With transition-state theory on ωB97M-V//r²SCAN+rVV10, we obtain for the etch step (*Si)SiH3 + H2O(g) → *SiH + SiH3(OH)(g) (H2O breaking the last Si-Si back bond) on Si(111) with one H on each top Si atom (simulation cell with a 1.15 nm² cross-section parallel to the surface) (remark: r2SCAN+rVV10 missed its lab check on barriers) a log10 of the rate of crossing the barrier in s⁻¹ (from the gas at 1 Torr, per free site, 25 °C) of -21.2, a log10 of the rate of crossing the barrier in s⁻¹ (from the gas at 1 Torr, per free site, 250 °C) of -11.2, a log10 of the rate of crossing the barrier in s⁻¹ (from the gas at 1 Torr, per free site, 600 °C) of -5.7 and a log10 of the rate constant of crossing the barrier in s⁻¹ (from the adsorbed state, 25 °C) of -14.6.